First-principles data

| formula | symmetry | system | theory | remark | net spin magnetization integrated over the cell [μ_B] |
|---|---|---|---|---|---|
| Al<sub>6</sub>Cu<sub>3</sub>Mn | P3m1, #156 | substitutional Hg on the Al site (site 3 of 6), 1 in every 24 substituted | rev-vdW-DF2 | doubtful | 5.293 |